Computed values

Crystal; Case; Theory; Remark; O 1s binding energy shift in the initial-state approximation, relative to the O mean in the pristine film [eV]; ΔE_B(O 1s, initial state) with respect to the same site in the defect-free cell [eV]
am-InGaZnO₄; "O atom (bonded to 3 In and 1 Ga; to 2 In and 1 Ga without the defect; 2.97 Å from the defect) at interstitial H (charge -1; as H on metal; nearest metals Ga at 1.6 Å, In at 2.1 Å, In at 2.7 Å, Zn at 3.3 Å and In at 3.4 Å)"; r²SCAN; "not checked against measurements; a learned potential made the glass; usually not the lowest form at this charge; without the cell's charged background, about 0.2 eV higher per unit of positive charge; with the core hole its sign may differ"; -0.02; 0.40
In-Zn-O in the amorphous phase (In:Zn at. ratio 1:5); "O atom (bonded to 1 In and 3 Zn; 3.90 Å from the defect) at an O vacancy (charge +2; the missing O was bonded to 4 Zn; nearest metals Zn at 1.9 Å, Zn at 2.3 Å, Zn at 2.3 Å, Zn at 2.6 Å and Zn at 3.1 Å)"; r²SCAN; "not checked against measurements; a learned potential made the glass; without the cell's charged background, about 0.2 eV higher per unit of positive charge; with the core hole its sign may differ"; 0.36; -0.20
In-Zn-O in the amorphous phase (In:Zn at. ratio 1:1); "O atom (bonded to 4 Zn; 3.99 Å from the defect) at interstitial H (charge -1; as a hydroxyl; nearest metals Zn at 2.4 Å, Zn at 2.6 Å, Zn at 2.7 Å, Zn at 2.7 Å and Zn at 2.9 Å)"; r²SCAN; "not checked against measurements; a learned potential made the glass; it may ionize in a larger cell; metals trap two of the electrons, and in HSE06 such forms are almost never as stable as charge +1; includes a lasting rearrangement of the glass; without the cell's charged background, about 0.2 eV higher per unit of positive charge; with the core hole its sign may differ"; 0.46; 0.21